Computed values

orthorhombic BiSbSe3 (space group Pnma), Te on Sb's site, in the growth that favours it most by r2SCAN+rVV10 with HSE06 band edges -> formation energy ΔE_f with the Fermi level at the center of the bandgap 0.20 eV
CuPt-ordered Ga2AsP, Cr-on-Ga substitution, 3a site (0, 0, 0), most favorable growth conditions for the defect by r2SCAN with HSE06 band edges -> formation energy ΔE_f with the Fermi level at the center of the bandgap 1.61 eV
Cu2CdSnTe4 (space group I-42m), interstitial H, in the growth that favours it most by r2SCAN+rVV10 with HSE06 band edges -> formation energy ΔE_f with the Fermi level at the center of the bandgap 1.71 eV
tetragonal TiBa4Sb4 (space group P42/nmc), H at an interstitial site, in the growth limit that most favours this defect by r2SCAN+rVV10 with HSE06 band edges -> formation energy ΔE_f with the Fermi level at the center of the bandgap 1.18 eV